Within HSEsol, a zinc monovacancy in zinc blende ZnSe [F-43m] (most stable configuration of each charge state) (remark: not checked against measurements) is found to have an elastic dipole P at charge -2, Fermi level at the valence band maximum, with P_ij = P δ_ij (positive for expansion of the host) of -5.8 eV.